First-principles data

near-interface V_Si in a SiO2/Si0.75Ge0.25(110) stack (Si0.75Ge0.25 strained to Si), 6.5 Å into the Si0.75Ge0.25 from interface 2, at a site bonded to 2 Ge + 2 Si by HISS (remark: one site in one model; one charge is only metastable; the same calculation in HSE06 missed its lab check) -> Fermi level position above the Si0.75Ge0.25 VBM where the stable charge state changes between +2 and +1 -0.25 eV